tetraboron carbide in Cm by r2SCAN (remark: of the electrons alone, at long wavelengths) => linear birefringence 0.0375
Sr2YTaO6 in P21/c by r2SCAN (remark: of the electrons alone, at long wavelengths) => linear birefringence 0.0102